With transition-state theory on HSE06-D3(BJ)//r2SCAN+rVV10, we obtain for the reaction O-H* + Ru(EtCp)2 → O-Ru(EtCp)* + EtCpH (Ru(EtCp)2 = bis(ethylcyclopentadienyl)ruthenium) at a full inhibitor layer of benzoic acid (bound by PhCOOH + OH* → C7H5O2* + H2O; 3.4 per nm²), less one molecule per cell, on amorphous SiO2 with 4.1 OH per nm² (1.45 nm² cell, gas at 10 Pa) (remark: not checked against measurements; one patch of a glass that a learned potential made; the slab has a lower form; with estimated vibrations) an Arrhenius activation energy of the reaction from the adsorbed state at 250 °C of 4.09 eV, a log10 of the rate constant from the adsorbed state in s⁻¹ at 250 °C of -28.3, a log k_b (base 10, backward reaction, s⁻¹) at 250 °C of 6.6 and a log10 of the fraction of impinging molecules that react at 250 °C of -35.5.
With HSE06-D3(BJ)//r2SCAN+rVV10, we obtain for the reaction O-H* + MoCl5 → O-MoCl4* + HCl at a full inhibitor layer of bis(dimethylamino)dimethylsilane (bound by SiMe2(NMe2)2 + H* → SiC4H12N* + C2H7N; 2.0 per nm²) on a-MoO3 with 4.1 OH/nm² (Mo native oxide model) (1.46 nm² surface unit cell) (remark: not checked against measurements; a structure isn't fully relaxed; from a constrained structure, not a true saddle; its electronic state is in doubt; one patch of a glass that a learned potential made) a ΔE‡ (from the adsorbed state) of 0.69 eV.
Calculations on the reaction Hf(NMe2)4 → Hf(NMe2)3* + NMe2* (Hf(NMe2)4 = tetrakis(dimethylamido)hafnium) at a full inhibitor layer of aniline (bound by aniline → C6H6N* + ½ H2; 3.0 per nm²) on pristine Rh(111) (A = 0.99 nm², P = 10 Pa) with transition-state theory on r2SCAN+rVV10 (remark: not checked against measurements; an unconfirmed saddle; r2SCAN+rVV10's magnetism here may be an artefact; the inhibitors move aside, over an unknown barrier; with estimated vibrations) yield a base-10 logarithm of the Arrhenius A factor for reaction from the adsorbed precursor state in s⁻¹ at 250 °C of 8.5 and a log10 of the rate constant from the adsorbed state in s⁻¹ at 250 °C of -5.2.
Calculations on the reaction Mo(PhEt)2 → Mo(PhEt)* + PhEt* (Mo(PhEt)2 = bis(ethylbenzene)molybdenum) at a full inhibitor layer of acetylacetone (enol) (bound by Hacac → C5H7O2* + ½ H2; 3.3 per nm²), less one molecule per cell, on pristine Mo(110) (1.54 nm² surface unit cell) with r2SCAN+rVV10 (remark: not checked against measurements; from a constrained structure, not a true saddle; the top may be a constrained point on the way into the layer) yield an E_TS relative to the separated reactants of 2.07 eV.
With transition-state theory on r2SCAN+rVV10, we obtain for the reaction Hf(NMe2)4 → Hf(NMe2)3* + NMe2* (Hf(NMe2)4 = tetrakis(dimethylamido)hafnium) at a full inhibitor layer of p-toluidine (bound by toluidine → C7H8N* + ½ H2; 1.9 per nm²) on pristine Ru(0001) (A = 1.57 nm², P = 10 Pa) (remark: not checked against measurements; from a constrained structure, not a true saddle; the inhibitors move aside, over an unknown barrier; with estimated vibrations) a base-10 logarithm of the Arrhenius A factor for reaction from the adsorbed precursor state in s⁻¹ at 250 °C of 8.6 and a log10 of the rate constant from the adsorbed state in s⁻¹ at 250 °C of -8.6.
Calculations on the reaction MoO2Cl2 → MoO2Cl* + Cl* on hydroxylated (0001) surface of hexagonal La2O3 with 10.0 OH groups per nm² (1.20 nm² surface unit cell) with optB88-vdW//r2SCAN+rVV10 (remark: r2SCAN+rVV10 missed its lab check on barriers; a higher saddle may lie on the way; an unconfirmed saddle; other bonds change too; the slab has a lower form; the surface has many forms, and lower ones may exist) yield an E_TS relative to the separated reactants of -2.83 eV.
Calculations on the reaction Hf(NMe2)4 → C8H23HfN4* + H* (by C-H scission, on the surface's metal atoms; Hf(NMe2)4 = tetrakis(dimethylamido)hafnium) at a full inhibitor layer of aniline (bound by aniline → C6H6N* + ½ H2; 3.9 per nm²), less one molecule per cell, on bare cubic TaN(100), distorted (1.54 nm² cell, gas at 10 Pa) with transition-state theory on rev-vdW-DF2//r2SCAN+rVV10 (remark: not checked against measurements; from a constrained structure, not a true saddle; its electronic state is in doubt; the ideal slab's distortion is peculiar to this cell; with estimated vibrations) yield a log10(r_net / s⁻¹) per site at 150 °C, competing reactions neglected of -14.1, a log10(r_net / s⁻¹) per site at 250 °C, competing reactions neglected of -13.1 and a log10(r_net / s⁻¹) per site at 350 °C, competing reactions neglected of -12.3.
With transition-state theory on optB88-vdW//r2SCAN+rVV10, we obtain for the reaction Hf(NMe2)4 → Hf(NMe2)3* + NMe2* (Hf(NMe2)4 = tetrakis(dimethylamido)hafnium) at a full inhibitor layer of butylsilane (bound by SiH3(nBu) → SiC4H11* + ½ H2; 4.7 per nm²) on bare W(110) (1.48 nm² cell, gas at 10 Pa) (remark: not checked against measurements; from a constrained structure, not a true saddle; with estimated vibrations) a log10 of the rate constant from the adsorbed state in s⁻¹ at 250 °C of -50.9.